Simulation summary

We ran PBE0-D3(BJ)//ωB97X-D3(BJ) on the gas-phase dissociative ionization e⁻ + Sn(OEt) → Sn⁺ + OEt + 2 e⁻ (remark: not checked against measurements; a structure keeps a stray imaginary mode) and found that its thermochemical threshold energy at 0 K is 10.14 eV.

We ran RPBE//rev-vdW-DF2 on *CHC(O)CHC(C)O → *CC(O)CHC(C)O + *H over Mo(111) (remark: not checked against measurements) and found that its reaction energy (each species adsorbed separately) is 0.29 eV.

We ran DFT-r2SCAN on an O atom (bonded to 1 In, 1 Ga and 1 Zn; 2.43 Å from the defect) at an O vacancy holding one H (charge -1; as H on metal; the missing O was bonded to 2 In, 1 Ga and 1 Zn; nearest metals Zn at 2.1 Å, Ga at 2.2 Å, In at 2.6 Å, Ga at 3.2 Å and In at 3.2 Å) in low-density non-crystalline InGaZnO₄ (mass density 4.75 g/cm³) (remark: not checked against measurements; a learned potential made the glass; it may ionize in a larger cell; metals trap two of the electrons, and in HSE06 such forms are almost never as stable as charge +1; includes a lasting rearrangement of the glass; without the cell's charged background, about 0.2 eV higher per unit of positive charge; with the core hole its sign may differ) and found that its initial-state O 1s binding-energy shift (relative to its element's mean in the defect-free film) is -0.32 eV and its initial-state O 1s binding-energy shift (relative to the same atom without the defect) is 0.26 eV.

We ran HSE06 (partly with r2SCAN force constants) + T-matrix and Boltzmann transport on S incorporated on the P sublattice (SP) in zincblende GaP (charge +1, no free-carrier scattering, 1e20 defects/cm³, 300 K, relaxation-time approximation) (remark: the same calculation in r2SCAN missed its lab check on dopants that give free carriers; the defect's scattering is probably a little low) and found that its phonon frequency (below which 50% of the heat is carried) is 1.9 THz and its phonon mean free path (below which 50% of the heat is carried) is 840 nm.

When the TiH⁺ + F + 2e⁻ channel in electron ionization of gaseous TiHF is calculated with PBE0-D3(BJ)//ωB97X-D3(BJ) (remark: not checked against measurements), the thermochemical threshold energy at 0 K is 12.86 eV.

When gaseous Rh(dmae)2⁺ (singlet, cation of: bis(2-dimethylaminoethoxo)rhodium) is calculated with B2GP-PLYP-D3(BJ)//ωB97X-D3(BJ), the electronic energy of the triplet relative to the singlet is 0.27 eV.

When an isolated pair of neutral O and Pb atoms (lowest electronic state found, spin-unrestricted) is calculated with scalar-relativistic r2SCAN, the expectation value of S² (0.2 Å apart) is 2.02, the expectation value of S² (0.25 Å apart) is 2.01, the expectation value of S² (0.3 Å apart) is 2.01, the expectation value of S² (0.35 Å apart) is 2.01, the expectation value of S² (0.4 Å apart) is 2.01 and the expectation value of S² (0.45 Å apart) is 2.01.

We ran transition-state theory on PBEsol on a single Mo adatom on two layers of pseudomorphic Ru on Cu(111) (remark: not checked against measurements; the adatom is partly embedded, or the surface buckles under it; probably depends on the cell's size; the added element's arrangement is assumed; the prefactor is assumed, and may be tenfold off) and found that its rate per path of hopping in the easiest direction (25 °C) is 0.36 s⁻¹, its rate per path of hopping in the easiest direction (100 °C) is 210 s⁻¹, its rate per path of hopping in the easiest direction (250 °C) is 310000 s⁻¹ and its rate per path of hopping in the easiest direction (400 °C) is 1.9e+07 s⁻¹.